First-principles data

According to HSE06, interstitial oxygen close to the interface of o-HfO2(100) with amorphous SiO2 (1.2 Å into the amorphous SiO2 from interface 1, bonded to 2 O at charge +2, bonded to 1 Hf + 1 Si at charge -2) (remark: one site in one model; not converged with the cell's size; this method missed its lab check) has a spacing of the (q/q−1) and (q+1/q) charge transition levels, U_eff = ε(q/q−1) − ε(q+1/q), at q = -1 of -0.49 eV.
At the HSE06 level, the carbon interstitial (C_i) in the vicinity of the SiO2–4H-SiC(11-20) interface (4.6 Å into the amorphous SiO2 from interface 2, bonded to 1 O + 1 Si at charge +2, bonded to 1 O + 2 Si at charge -2) (remark: one site in one model; includes a wider rearrangement of the stack; not converged with the cell's size; this method missed its lab check) shows a spacing of the (q/q−1) and (q+1/q) charge transition levels, U_eff = ε(q/q−1) − ε(q+1/q), at q = 0 of 2.33 eV and a spacing of the (q/q−1) and (q+1/q) charge transition levels, U_eff = ε(q/q−1) − ε(q+1/q), at q = -1 of 1.02 eV.
According to r²SCAN, an Al vacancy near the heterointerface of Al0.5Ga0.5N grown pseudomorphically on GaN(0001) (4.1 Å into the Al0.5Ga0.5N from interface 1, the Ga face, (0001), of GaN against Al0.5Ga0.5N, at a site bonded to 4 N) (remark: one site in one model; a broken-symmetry spin state; the same calculation in HSE06 missed its lab check) has a spacing of the (q/q−1) and (q+1/q) charge transition levels, U_eff = ε(q/q−1) − ε(q+1/q), at q = 0 of 0.90 eV.